Simulation summary

At the r2SCAN+rVV10 level, the (110) surface plane of cubic BAs [F-43m, no. 216] shows a semilocal IP of 5.18 eV and a depth of the conduction band minimum below the vacuum level in semilocal DFT of 3.87 eV. At the r2SCAN level, Al2Be3Co [P63/mmc, no. 194] shows a theoretical density of 3.75 g/cm^3, a decomposition energy (negative if stable) of 75 meV atom⁻¹, a cohesive energy of 4.12 eV per atom and a N(E_F) of 0.26 per eV per atom. At the r2SCAN level, ZnMg2Cl6 [Cm, no. 8] shows a theoretical density of 2.65 g/cm^3, a decomposition energy (negative if stable) of 50 meV atom⁻¹ and a cohesive energy of 3.26 eV per atom. At the r2SCAN level, Au3Mg [I4/mmm, no. 139] shows a magnetic moment of 0.00 Bohr magnetons per atom. According to r2SCAN+rVV10, InLiGeO4 [P4122, no. 91] has a largest principal effective mass of holes of 5.59 m0, an energy separation to the next band at the valence band maximum of 0.00 eV, a smallest vertical gap to the next band up among states near the conduction band edge of 1.75 eV, a minimum energy spacing between the highest and second-highest valence bands near the band edge of 0.00 eV, a splitting between the spin-up and spin-down conduction band minima of 0.00 eV and a splitting between the spin-up and spin-down valence band maxima of 0.00 eV. At the r2SCAN+U ΔSCF, scaled to measurement level, hexagonal K2GeF6 [P63mc, no. 186] shows an estimated energy of the first 4f–5d absorption band of Eu²⁺ of 3.83 eV. At the r2SCAN (Freysoldt) level, 3-fold coordinated V_O in polar-phase HfO2 for Δμ(O) = −1.5 eV shows a relaxation energy of the first added electron of 1.04 eV, a correlation energy (U) of 0.528 eV and an E_b of 0.000 eV. At the r2SCAN+rVV10 level, the (100) surface plane of Pb2TeO5 [C2/c, no. 15] shows an ionization potential of 5.95 eV.